Computed values

Q: What does rev-vdW-DF2//r2SCAN+rVV10 give for the reaction HF(g) → HF(surface, split or whole) on β-Si3N4(0001) with 6.0 NH2 and 6.0 NH per nm², after adsorbing 0.7 HF per nm² (1.50 nm² cell) (remark: not checked against measurements)?
A: The mean energy change of the reaction on going from zero to this coverage is -1.17 eV.